Crystal  Space group  Case  Theory  Remark  Hf-177 isotropic HFCC [MHz]  b(¹⁷⁷Hf) in A∥ = a + 2b [MHz]
monoclinic HfO2  P21/c  interstitial Co, charge 0, spin 1/2, about C1 symmetry, nucleus: Hf with 7 O at 2.04 to 2.25 Å, 4.88 Å from the atom with the most spin  r²SCAN on HSE06 geometries  hardly checked against measurements for such a metal; the orbital term is left out, and may be large; the isotropic part lacks core polarization  -10.8  -0.39